Calculated properties

amorphous InGaZnO$_{4}$ (a-InGaZnO$_{4}$), Ga atom (with a share of the trapped electrons; neighbours O at 1.86, 1.89 and 1.91 Å; nearest metal Ga at 2.53 Å; 1.38 Å from the defect) at an O vacancy (charge 0; the missing O was bonded to 2 Ga and 1 Zn; nearest metals Ga at 1.4 Å, Ga at 1.5 Å, Zn at 2.8 Å, In at 2.9 Å and In at 3.4 Å) | HSE06 on r2SCAN geometries (remark: such values missed their lab check; a learned potential made the glass; includes a lasting rearrangement of the glass) | quadrupole coupling C_Q of ⁷¹Ga -17.2 MHz | field-gradient asymmetry η 0.46